Simulation summary

| Formula | Space group | Case | Method | Remark | Result |
|---|---|---|---|---|---|
| YAG (Y3Al5O12) | Ia-3d | interstitial Ag, in the growth that favours it most, with chemical potentials relative to the elements of 0 eV for Ag | r2SCAN with HSE06 band edges | a lower state may be missing; an unsure finite-size correction; not checked against measurements | formation energy E_f of the defect with charge +3 for a Fermi level at the top of the valence band -0.04 eV |
| Si2CN4 | Aea2 | interstitial Pd, in the growth that favours it most, with chemical potentials relative to the elements of 0 eV for Pd | r2SCAN with HSE06 band edges | a lower state may be missing; not checked against measurements | formation energy E_f of the defect with charge +1 for a Fermi level at the top of the valence band 0.19 eV; formation energy E_f of the defect with charge 0 for a Fermi level at the top of the valence band 2.49 eV; formation energy E_f of the defect with charge -1 for a Fermi level at the top of the valence band 6.51 eV; formation energy E_f of the defect with charge -2 for a Fermi level at the top of the valence band 10.55 eV; energy of defect formation with the Fermi level at the gap centre 2.49 eV |
| zinc-blende gallium antimonide | - | substitutional iridium on the gallium site (IrGa), under the most favourable growth conditions for the dopant, Δμ_Ir = -1.02 eV and Δμ_Ga = -0.24 eV relative to the elemental phases | r2SCAN+rVV10 with HSE06 band edges | an unsure finite-size correction; not checked against measurements | formation energy E_f of the defect with charge +1 for a Fermi level at the top of the valence band 2.39 eV; formation energy E_f of the defect with charge 0 for a Fermi level at the top of the valence band 2.59 eV; formation energy E_f of the defect with charge -1 for a Fermi level at the top of the valence band 3.20 eV; formation energy E_f of the defect with charge -2 for a Fermi level at the top of the valence band 4.16 eV; formation energy E_f of the defect with charge -3 for a Fermi level at the top of the valence band 5.61 eV; energy of defect formation with the Fermi level at the gap centre 2.59 eV |
| ordered In0.75Al0.25As | P-43m, cubic | substitutional lead on the indium site (PbIn), atomically ordered alloy, growth limit most favourable to defect formation, lead and indium chemical potentials of -0.17 and -0.72 eV, respectively, measured from the elements | r2SCAN+rVV10 with HSE06 band edges + a hydrogenic model with r2SCAN's band mass | not checked against measurements | formation energy E_f of the defect with charge 0 for a Fermi level at the top of the valence band 1.00 eV |
| ordered Mg0.75Cd0.25Te | P-43m, cubic | substitutional gold on the magnesium site (AuMg), ordered alloy, Au and Mg chemical potentials of 0 and 0 eV, respectively, referenced to the pure elements | r2SCAN+rVV10 with HSE06 band edges | an unsure finite-size correction; not checked against measurements | formation energy E_f of the defect with charge +3 for a Fermi level at the top of the valence band 3.22 eV |
| zinc-blende aluminum phosphide | F-43m, cubic | substitutional cadmium on the aluminum site (CdAl), under the most favourable growth conditions for the dopant, Δμ_Cd = -0.07 eV and Δμ_Al = -1.23 eV relative to the elemental phases | r2SCAN with HSE06 band edges | not checked against measurements | formation energy E_f of the defect with charge -1 for a Fermi level at the top of the valence band 1.86 eV; energy of defect formation with the Fermi level at the gap centre 0.72 eV |
| rhombohedral bismuth selenide | R-3m, rhombohedral | substitutional antimony on the selenium site (SbSe), at the 6c position, 3 × Bi at ⟨d⟩ = 2.85 Å, under the growth limit most favourable to the dopant (Δμ_Sb = 0 eV, Δμ_Se = -0.71 eV, zero = pure element) | r2SCAN+rVV10 with HSE06 band edges | not checked against measurements | formation energy E_f of the defect with charge +4 for a Fermi level at the top of the valence band 0.08 eV; formation energy E_f of the defect with charge +3 for a Fermi level at the top of the valence band 0.34 eV; formation energy E_f of the defect with charge +2 for a Fermi level at the top of the valence band 0.48 eV; formation energy E_f of the defect with charge +1 for a Fermi level at the top of the valence band 0.67 eV; formation energy E_f of the defect with charge 0 for a Fermi level at the top of the valence band 0.97 eV; formation energy E_f of the defect with charge -1 for a Fermi level at the top of the valence band 1.06 eV |
| ordered AlSb0.5As0.5 | P-4m2, tetragonal | substitutional molybdenum on the aluminum site (MoAl), atomically ordered alloy, growth limit most favourable to defect formation, molybdenum and aluminum chemical potentials of -0.18 and -0.48 eV, respectively, measured from the elements | r2SCAN+rVV10 with HSE06 band edges | not checked against measurements | formation energy E_f of the defect with charge +1 for a Fermi level at the top of the valence band 1.92 eV; formation energy E_f of the defect with charge 0 for a Fermi level at the top of the valence band 2.61 eV; formation energy E_f of the defect with charge -1 for a Fermi level at the top of the valence band 4.09 eV; formation energy E_f of the defect with charge -2 for a Fermi level at the top of the valence band 6.10 eV; energy of defect formation with the Fermi level at the gap centre 2.58 eV |
| sphalerite-type cadmium telluride | - | magnesium in an interstitial position (Mg_i), under the most favourable growth conditions for the dopant, Δμ_Mg = -1.02 eV relative to the elemental phase | r2SCAN+rVV10 with HSE06 band edges | a lower state may be missing; not checked against measurements | formation energy E_f of the defect with charge +2 for a Fermi level at the top of the valence band -0.84 eV; energy of defect formation with the Fermi level at the gap centre 0.73 eV |
| Ge4SeS3 | P-1 | Si on S's site, an ordered alloy, on the 2i site with 3 Ge neighbours at a mean 2.44 Å, with the pure elements as reservoirs | hybrid DFT (HSE06) | not checked against measurements | formation energy E_f of the defect with charge -2 for a Fermi level at the top of the valence band 4.01 eV |
| HfZrO4 | P21 | Rh on Zr's site, an ordered alloy, in the growth that favours it most, with chemical potentials relative to the elements of -0.32 eV for Rh and -8.68 eV for Zr | r2SCAN with HSE06 band edges | an unsure finite-size correction; not checked against measurements | formation energy E_f of the defect with charge -5 for a Fermi level at the top of the valence band 20.74 eV |
| orthorhombic perovskite lead zirconate | Pbam, orthorhombic | substitutional silver on the zirconium site (AgZr), under the most favourable growth conditions for the dopant, Δμ_Ag = 0 eV and Δμ_Zr = -9.04 eV relative to the elemental phases | r2SCAN with HSE06 band edges | not checked against measurements | formation energy E_f of the defect with charge +1 for a Fermi level at the top of the valence band 2.96 eV; formation energy E_f of the defect with charge 0 for a Fermi level at the top of the valence band 3.38 eV; formation energy E_f of the defect with charge -1 for a Fermi level at the top of the valence band 4.08 eV; formation energy E_f of the defect with charge -2 for a Fermi level at the top of the valence band 5.11 eV; formation energy E_f of the defect with charge -3 for a Fermi level at the top of the valence band 6.43 eV; formation energy E_f of the defect with charge -4 for a Fermi level at the top of the valence band 10.36 eV |
| orthorhombic Sb2Se3 | Pnma | Pt on Sb's site, on the 4c site with 6 Se neighbours at a mean 2.95 Å, in the growth that favours it most, with chemical potentials relative to the elements of -0.86 eV for Pt and -0.37 eV for Sb | r2SCAN+rVV10 with HSE06 band edges | not checked against measurements | formation energy E_f of the defect with charge -3 for a Fermi level at the top of the valence band 4.16 eV; energy of defect formation with the Fermi level at the gap centre 1.05 eV |
| ordered Sc0.125Al0.875N | Cm, monoclinic | substitutional lithium on the aluminum site (LiAl), ordered alloy, 2a site coordinated by 4 N at an average distance of 1.91 Å, under the growth conditions most favorable for this defect, Δμ_Li = -0.56 eV and Δμ_Al = -2.23 eV relative to the elemental phases | r2SCAN with HSE06 band edges | the host itself is unstable; the chemical potentials are unsure; not checked against measurements | formation energy E_f of the defect with charge +2 for a Fermi level at the top of the valence band 2.95 eV; formation energy E_f of the defect with charge +1 for a Fermi level at the top of the valence band 3.48 eV |
| YAl3N4 | Cm, monoclinic | substitutional gold on the aluminum site (AuAl), ordered alloy, 2a site coordinated by 4 N at an average distance of 1.96 Å, under the growth conditions most favorable for this defect, Δμ_Au = -0.05 eV and Δμ_Al = -2.23 eV relative to the elemental phases | r2SCAN with HSE06 band edges | the host itself is unstable; the chemical potentials are unsure; not checked against measurements | formation energy E_f of the defect with charge +2 for a Fermi level at the top of the valence band 3.19 eV; formation energy E_f of the defect with charge +1 for a Fermi level at the top of the valence band 3.79 eV; formation energy E_f of the defect with charge 0 for a Fermi level at the top of the valence band 4.41 eV; formation energy E_f of the defect with charge -1 for a Fermi level at the top of the valence band 5.35 eV; formation energy E_f of the defect with charge -2 for a Fermi level at the top of the valence band 7.04 eV; formation energy E_f of the defect with charge -3 for a Fermi level at the top of the valence band 11.44 eV |